Within r2SCAN+rVV10, CaAgSb (P63mc) is found to have a density of 6.08 g/cm³, an energy above competing phases of 6 meV/atom and a cohesive energy of 3.53 eV/atom.
Na2SbAsSe4 (P1) was studied in r2SCAN+rVV10, where its density equals 4.37 g/cm³, its energy above competing phases equals 9 meV/atom and its cohesive energy equals 3.05 eV/atom.
NaBiS2 (Cccm) was studied in r2SCAN+rVV10, where its density equals 5.30 g/cm³, its energy above competing phases equals 12 meV/atom and its cohesive energy equals 3.34 eV/atom.
PbSn4SiO4(PO4)2 (P21) was studied in r2SCAN+rVV10, where its density equals 5.38 g/cm³ and its cohesive energy equals 5.19 eV/atom.
AgCdAl7 (P-3m1) was studied in DFT-PBEsol, where its density equals 4.50 g/cm³ and its states at Fermi level equals 0.38 per eV per atom.
Within vdW-DF-cx, AgBr (R-3m) is found to have a density of 5.88 g/cm³. Experiment gives AgBr (bromyrite, Fm-3m) a density of 6.473 g/cm³ (298 K).
Within DFT-r2SCAN, HfAuBe (P-62m) is found to have a density of 13.20 g/cm³, an energy above competing phases of 100 meV/atom, a cohesive energy of 4.91 eV/atom and a states at Fermi level of 0.53 per eV per atom.
Within DFT-r2SCAN, NiZrSe2 (P3m1) is found to have a density of 6.54 g/cm³, an energy above competing phases of 76 meV/atom, a cohesive energy of 4.96 eV/atom and a states at Fermi level of 0.03 per eV per atom.
TiSnTe (P4/nmm) was studied in r2SCAN+rVV10, where its density equals 7.31 g/cm³, its cohesive energy equals 4.08 eV/atom and its states at Fermi level equals 0.344 per eV per atom.
Cs6Na2Pb (Fm-3m) was studied in r2SCAN+rVV10, where its density equals 2.37 g/cm³ and its cohesive energy equals 1.11 eV/atom.
Within r2SCAN+rVV10, KMgHF2 (P4/mmm) is found to have a density of 2.73 g/cm³, an energy above competing phases of 17 meV/atom and a cohesive energy of 3.90 eV/atom.
CsCo2As2 (I4/mmm) was studied in DFT-r2SCAN, where its density equals 6.20 g/cm³, its energy above competing phases equals -34 meV/atom, its cohesive energy equals 3.55 eV/atom and its states at Fermi level equals 0.35 per eV per atom.
Ti2TaCu2 (I4/mmm) was studied in r2SCAN+rVV10, where its density equals 9.07 g/cm³, its energy above competing phases equals 45 meV/atom, its cohesive energy equals 5.36 eV/atom and its states at Fermi level equals 0.88 per eV per atom.
Within r2SCAN+rVV10, BaH2S2 (R-3m) is found to have a density of 3.15 g/cm³ and a cohesive energy of 3.66 eV/atom.
CsSbSe2 (Cc) was studied in DFT-r2SCAN, where its density equals 3.80 g/cm³ and its cohesive energy equals 2.88 eV/atom. When CsSbSe2 (P21/c) is measured, the density is 4.92 g/cm³ (direct density measurement).
MAX-phase V2GaC was studied in DFT-r2SCAN, where its density equals 6.48 g/cm³, its energy above competing phases equals -59 meV/atom, its cohesive energy equals 5.54 eV/atom and its states at Fermi level equals 0.58 per eV per atom. Measurements on it find a density of 6.39 g/cm³ (theoretical density from lattice parameters).